compound, system, method, remark, result
decomposition of surface-bound HCOOH to surface-bound COOH and H on Mo(321) with 9.0 coadsorbed CO per nm², supercell area of 1.11 nm², harmonic transition-state theory on r²SCAN+rVV10//rev-vdW-DF2, "the same calculation in rev-vdW-DF2 missed its lab check on clean surfaces' barriers; the surface itself rearranges; the layer has a lower arrangement that the search missed; the layer rearranges into a higher form than its reference, and a lower one may exist; the search may have missed a lower arrangement of the layer", log10 kf(200 °C) in s⁻¹ 7.2; log10 kf(300 °C) in s⁻¹ 8.1; log10 kf(400 °C) in s⁻¹ 8.8
Ir(CH2CHCH2)(CO)* → Ir(CH2CHCH2)* + CO* on Ir(100), -, harmonic transition-state theory on r²SCAN+rVV10//rev-vdW-DF2, the same calculation in rev-vdW-DF2 missed its lab check on barriers, "log10 kf(200 °C) in s⁻¹ 9.5; log10 kf(300 °C) in s⁻¹ 10.2; log10 kf(400 °C) in s⁻¹ 10.7; 300 °C reverse rate constant per site at unit coverages, log10(k/s⁻¹) 9.2"
decomposition of surface-bound (CH3)2NNH2 to surface-bound CH3N(CH2)NH2 and H on Rh(111) with 7.9 coadsorbed NH per nm², supercell area of 1.01 nm², harmonic transition-state theory on RPBE//rev-vdW-DF2, "the barrier may be too high, as the path starts above the reactants' lowest state; may be too fast, as any rise to the separated fragments isn't counted", log10 kf(200 °C) in s⁻¹ -7.4; log10 kf(300 °C) in s⁻¹ -3.9; log10 kf(400 °C) in s⁻¹ -1.5; decadic logarithm of the reactive sticking coefficient at 300 °C in the absence of blocking by the layer -21.2